Simulation summary

At the r2SCAN level, the (11-20) face of rhombohedral sodium lutetium sulfide (NaLuS2) in R-3m, no. 166 (film thickness 3.9 Å) shows a surface energy of 0.8 J/m^2.
According to PBE, MoB2 in P63/mmc has a density of states within about 0.4 eV of the Fermi energy of 0.298 states/eV per atom.